DFT results

Formula; Symmetry; Functional; Remark; BaSeS–BaTeS mixing energy (Cmcm endmembers as reference) [meV/atom]
monoclinic ordered BaTe0.75Se0.25S; Cm; SCAN+rVV10; doubtful: it includes the strain energy of another functional's geometry; 1.586